Simulation summary

We ran TASK on r2SCAN geometries on F-43m ZnTe with [Ga_Zn] = 1.1×10²¹ cm⁻³ (6.25% of Zn sites) (ordered neutral dopants, r2SCAN+rVV10 lattice parameters of the pristine host, spin-orbit coupling neglected) (remark: not checked against measurements) and found that its theoretical centroid of the majority-spin Ga s-derived in-gap level, measured from the valence band maximum is 1.83 eV, its theoretical lower band edge of the majority-spin Ga s defect band within the gap, above EV is 1.61 eV, its theoretical top of the spin-majority Ga s states within the gap relative to the valence band maximum is 1.90 eV, its occupancy of the majority-spin Ga s-like gap state is 100 % and its Ga projection of the majority-spin Ga s-like in-gap band is 31 %.